Simulation summary

Q: What does PBEsol on HSE06 geometries give for F on N's site next to P on N's site in wurtzite GaN (space group P63mc) (charge +1, spin 1/2, about C1 symmetry, nucleus: Ga with 3 N at 1.94 Å and 1 P at 2.25 Å, 3.6 Å from the atom with the most spin) (remark: this charge is never the stable one; the isotropic part lacks core polarization)?
A: The isotropic hyperfine parameter a(⁶⁹Ga) is 48.5 MHz and the axial hyperfine coupling constant b of ⁶⁹Ga (with A∥ = a + 2b) is 2.88 MHz.